DFT results

orthorhombic Sc5Pt2In4 [Pbam]; r2SCAN; ρ: 7.80 g/cm3; E_compound − E_competing phases: -12 meV/atom; cohesion energy: 4.64 eV atom⁻¹; density of states at the Fermi level: 0.46 per eV per atom
tetragonal Pt2TiO6 [P4_2/mnm]; r²SCAN+U; ρ: 9.16 g/cm3; E_compound − E_competing phases: 7 meV/atom
Au2InAl2Sn [P-4m2]; BEEF-vdW; ρ: 8.39 g/cm3; E_compound − E_competing phases: 32 meV/atom; density of states at the Fermi level: 0.30 per eV per atom
orthorhombic cobalt triantimonide [Pnnm]; r2SCAN; ρ: 7.67 g/cm3; E_compound − E_competing phases: 191 meV/atom; cohesion energy: 3.04 eV atom⁻¹; density of states at the Fermi level: 0.57 per eV per atom; vs experiment: CoSb3 (skutterudite, Im-3): density = 7.64 g/cm³ (298 K, X-ray density)
hexagonal MnNb3O6 [P6_322]; r2SCAN; ρ: 5.86 g/cm3; E_compound − E_competing phases: 55 meV/atom; cohesion energy: 6.45 eV atom⁻¹; density of states at the Fermi level: 0.25 per eV per atom
cubic praseodymium dititanate [Fd-3m]; r2SCAN; ρ: 5.81 g/cm3; E_compound − E_competing phases: 58 meV/atom
cubic Ti3Sn [Fm-3m]; r2SCAN; ρ: 6.07 g/cm3; E_compound − E_competing phases: 88 meV/atom; cohesion energy: 4.58 eV atom⁻¹; density of states at the Fermi level: 0.43 per eV per atom; vs experiment: Ti3Sn (P63/mmc): density = 6 g/cm³
monoclinic Na3LiP4O12 [C2]; r2SCAN; ρ: 2.66 g/cm3; E_compound − E_competing phases: 19 meV/atom; cohesion energy: 5.02 eV atom⁻¹
monoclinic Hg3Zn3Se4S2 [C2]; r²SCAN+rVV10; ρ: 6.86 g/cm3; E_compound − E_competing phases: 42 meV/atom; cohesion energy: 2.57 eV atom⁻¹
Sr4Th3Sn2As8 [R-3m]; r²SCAN+rVV10; ρ: 6.39 g/cm3; E_compound − E_competing phases: 1 meV/atom; cohesion energy: 4.76 eV atom⁻¹
tetragonal MgInAlSnSb4 [I-4], without spin polarization; r²SCAN+rVV10; ρ: 4.86 g/cm3; cohesion energy: 3.04 eV atom⁻¹
orthorhombic LiAl2TaW2N6 [C222_1]; r2SCAN; ρ: 10.49 g/cm3; E_compound − E_competing phases: 31 meV/atom; cohesion energy: 6.28 eV atom⁻¹
tetragonal CsBa3(CN2)(N3)F4 [P-42_1m]; r²SCAN+rVV10; ρ: 4.44 g/cm3; E_compound − E_competing phases: 12 meV/atom; cohesion energy: 5.20 eV atom⁻¹
trigonal Ta3CdP2S2 [P-3m1]; r2SCAN; ρ: 8.93 g/cm3; E_compound − E_competing phases: 32 meV/atom; cohesion energy: 5.67 eV atom⁻¹; density of states at the Fermi level: 0.28 per eV per atom
tetragonal MnNi8Zn3N3 [P4/mmm]; r2SCAN; ρ: 8.02 g/cm3; E_compound − E_competing phases: 31 meV/atom; cohesion energy: 4.15 eV atom⁻¹; density of states at the Fermi level: 0.49 per eV per atom
monoclinic Ba2CaSnTe4 [P2/m]; r2SCAN; ρ: 5.13 g/cm3; E_compound − E_competing phases: 48 meV/atom; cohesion energy: 3.87 eV atom⁻¹
monoclinic Bi24V2O41 [C2]; r2SCAN; ρ: 8.80 g/cm3; E_compound − E_competing phases: -9 meV/atom; cohesion energy: 4.14 eV atom⁻¹
Sr3V2O8 [R-3c]; r2SCAN; ρ: 4.47 g/cm3; E_compound − E_competing phases: -36 meV/atom; cohesion energy: 6.01 eV atom⁻¹
tetragonal Sr15AcBiCr15O64 [P-4]; r2SCAN; ρ: 4.38 g/cm3; E_compound − E_competing phases: 28 meV/atom; cohesion energy: 5.26 eV atom⁻¹
hexagonal Zr6RuSb2 [P-62m]; r2SCAN; ρ: 7.56 g/cm3; E_compound − E_competing phases: 7 meV/atom; cohesion energy: 5.72 eV atom⁻¹; density of states at the Fermi level: 0.96 per eV per atom
cubic La3Zn3HfTaO12 [Ia-3]; r2SCAN; ρ: 7.16 g/cm3; cohesion energy: 6.33 eV atom⁻¹
Ca3LaFe8As8 [C2/m]; r2SCAN; ρ: 5.81 g/cm3; E_compound − E_competing phases: 25 meV/atom; cohesion energy: 4.14 eV atom⁻¹; density of states at the Fermi level: 0.34 per eV per atom
trigonal calcium magnesium nitride [P-3m1]; r2SCAN; ρ: 2.96 g/cm3; E_compound − E_competing phases: -48 meV/atom; cohesion energy: 4.00 eV atom⁻¹
trigonal Li2PbS2 [P-3m1]; r2SCAN; ρ: 4.68 g/cm3; E_compound − E_competing phases: 27 meV/atom; cohesion energy: 3.51 eV atom⁻¹